DFT results

When KLiZnO₂ in #12 (at 300 K) is calculated with DFT (r2SCAN), the lattice thermal conductivity along the a axis is 3.3 W m⁻¹ K⁻¹, the lattice thermal conductivity along [010] is 6.2 W m⁻¹ K⁻¹ and the lattice thermal conductivity κl in the c direction is 2.9 W m⁻¹ K⁻¹.
We ran r2SCAN + spin-orbit coupling on electrons in Cs2PoBr6 in Fm-3m and found that its Seebeck coefficient α for a doping density of 1e+18/cm³ at 600 K is -683 μV K⁻¹, its Seebeck coefficient α for a doping density of 1e+19/cm³ at 600 K is -486 μV K⁻¹, its Seebeck coefficient α for a doping density of 1e+20/cm³ at 600 K is -291 μV K⁻¹ and its Seebeck coefficient α for a doping density of 1e+21/cm³ at 600 K is -102 μV K⁻¹.
When Cu₂Cd Laves phase in #194 is calculated with DFT (r2SCAN), the r.m.s. amplitude of thermal vibration of Cu along the c-axis at T = 298 K is 0.095 Å, the √⟨u_⊥c²⟩ of Cu at 298 K is 0.097 Å, the r.m.s. amplitude of thermal vibration of Cd along the c-axis at T = 298 K is 0.094 Å and the √⟨u_⊥c²⟩ of Cd at 298 K is 0.101 Å.
We ran DFT (r2SCAN) on PdPtF₆ in #148 (at 600 K) and found that its median free path ℓ of the phonons that carry heat is 14 nm, its median vg of heat-carrying phonons is 2.7 km/s and its median relaxation time of heat-carrying phonons is 5.0 ps.